{"compound": "KAlICl₃", "space_group": "Pna2₁, No. 33", "method": "r2SCAN meta-GGA", "computed Eg (direct) [eV]": 5.18}
{"compound": "zircon-type lutetium orthoarsenate", "method": "r2SCANh", "computed Eg (direct) [eV]": 5.80, "mass per unit volume [g cm⁻³]": 6.94, "energy relative to competing phases [meV/atom]": -225}
{"compound": "ZrSnS4", "space_group": "P2/m", "method": "HSE06 hybrid DFT", "computed Eg (direct) [eV]": 1.47}
{"compound": "BeP2O6", "space_group": "Ibam", "method": "PBE0", "computed Eg (direct) [eV]": 8.80, "mass per unit volume [g cm⁻³]": 2.54, "energy relative to competing phases [meV/atom]": 27}